Calculated properties

| Crystal | System | Method | Remark | Result |
|---|---|---|---|---|
| bare Al(111) | surface Al atom (bonded to 9 Al, and to Hf of the adsorbate; 0.1 Å above the adsorbate-free surface's top heavy atom; one of 2 alike) beside intact adsorbed Hf(NEtMe)4, coverage 0.69 per nm² | r2SCAN on r2SCAN+rVV10 geometries | - | ground-state Bader charge of Al -0.21 e; Bader charge on core-ionised Al, counting the hole's positive charge -1.55 e |
| AlN(0001) surface with three F atoms per four surface Al atoms | surface Al atom (bonded to F and 3 N; 1.7 Å below the adsorbate-free surface's top heavy atom; one of 2 alike) beside intact adsorbed ZrCl4, surface coverage 1.00 nm⁻² | r2SCAN on r2SCAN+rVV10 geometries | the slab has an unscreened polarization field; a bond of the surface opens | ground-state Bader charge of Al 2.43 e; Bader charge on core-ionised Al, counting the hole's positive charge 2.77 e; full span of initial-state Al 2p3/2 XPS shifts within the set of like atoms (highest − lowest) 0.54 eV |
| m-hafnia | aluminum–niobium complex (AlHf–NbHf), charge 0, atom: Al with 6 O at 1.85 to 2.07 Å, part of the defect | r2SCAN | - | ground-state Bader charge of Al 2.52 e |
| bare α-Al2O3(0001) | surface Al atom (bonded to 3 O and H; 0.3 Å above the adsorbate-free surface's top heavy atom) beside intact adsorbed BH3, coverage 0.73 per nm² | r2SCAN on r2SCAN+rVV10 geometries | - | ground-state Bader charge of Al 2.45 e; Bader charge on core-ionised Al, counting the hole's positive charge 2.86 e |